DFT results

When the gas-phase dissociation ZrCl2(NEt2) → ZrCl(NEt2) + Cl is calculated with PBE0-D3(BJ)//ωB97X-D3(BJ) (remark: not checked against measurements; a ground state's spin is unsure), the bond dissociation energy at 0 K is 5.35 eV.
We ran PBE0-D3(BJ)//ωB97X-D3(BJ) on the gas-phase dissociation CHF2CF2CHF2 → CHF2CF2 + CHF2 (parent molecule: 1,1,2,2,3,3-hexafluoropropane) (remark: not checked against measurements) and found that its bond dissociation energy at 0 K is 3.71 eV.
When the gas-phase dissociation TaCl2Br3 → TaClBr3 + Cl is calculated with PBE0-D3(BJ)//ωB97X-D3(BJ) (remark: not checked against measurements), the bond dissociation energy at 0 K is 3.56 eV.
We ran CCSD(T)//ωB97X-D3(BJ) on the unimolecular decomposition of ReOBr(g) to ReBr(g) and O(g) (remark: not checked against measurements; some of this molecule's thresholds have a large triples correction; includes a large, rough spin-orbit shift; a ground state's spin is unsure) and found that its bond dissociation energy at 0 K is 6.64 eV.
When the gas-phase dissociation SnMe3(dmp) → SnMe3 + dmp (dmp: 3-dimethylaminopropyl) is calculated with PBE0-D3(BJ)//ωB97X-D3(BJ) (remark: not checked against measurements), the bond dissociation energy at 0 K is 2.79 eV.
When the unimolecular gas-phase decomposition of CF3CH2 to CF3 + CH2 (parent molecule: 2,2,2-trifluoroethyl radical) is calculated with r2SCAN-D4//ωB97X-D3(BJ) (remark: not checked against measurements), the bond dissociation energy at 0 K is 4.36 eV.
We ran r2SCAN-D4//ωB97X-D3(BJ) on the gas-phase dissociation tBuOH → OtBu + H (parent molecule: tert-butanol) (remark: not checked against measurements) and found that its bond dissociation energy at 0 K is 4.25 eV.
When the unimolecular gas-phase decomposition of CH2CN to CN + CH2 (parent molecule: cyanomethyl radical) is calculated with B2GP-PLYP-D3(BJ)//ωB97X-D3(BJ) (remark: not checked against measurements), the bond dissociation energy at 0 K is 6.01 eV.
When the gas-phase dissociation TiCl2(OEt) → TiCl(OEt) + Cl is calculated with r2SCAN-D4//ωB97X-D3(BJ) (remark: not checked against measurements), the bond dissociation energy at 0 K is 4.89 eV.
When the gas-phase dissociation GeMe3Cl → GeMe3 + Cl is calculated with CCSD(T)//ωB97X-D3(BJ) (remark: not checked against measurements), the bond dissociation energy at 0 K is 4.50 eV.
We ran B2GP-PLYP-D3(BJ)//ωB97X-D3(BJ) on the gas-phase dissociation MoCpF → MoCp + F (remark: not checked against measurements) and found that its bond dissociation energy at 0 K is 6.63 eV.
We ran CCSD(T)//ωB97X-D3(BJ) on the unimolecular decomposition of AsF2Br(g) to AsFBr(g) and F(g) (remark: not checked against measurements) and found that its bond dissociation energy at 0 K is 4.73 eV.
We ran B2GP-PLYP-D3(BJ)//ωB97X-D3(BJ) on the unimolecular decomposition of AlCl3(C2H4)(g) to AlCl2(C2H4)(g) and Cl(g) (remark: not checked against measurements) and found that its bond dissociation energy at 0 K is 4.41 eV.
When the unimolecular gas-phase decomposition of W(C6H6)(CO)2 to W(CO)2 + C6H6 is calculated with ωB97M-V//ωB97X-D3(BJ) (remark: not checked against measurements), the bond dissociation energy at 0 K is 3.55 eV.
We ran PBE0-D3(BJ)//ωB97X-D3(BJ) on the gas-phase dissociation SnBrI → SnI + Br (remark: not checked against measurements) and found that its bond dissociation energy at 0 K is 3.30 eV.
When the gas-phase dissociation SnCl4(SMe2) → SnCl3(SMe2) + Cl is calculated with r2SCAN-D4//ωB97X-D3(BJ) (remark: not checked against measurements), the bond dissociation energy at 0 K is 3.32 eV.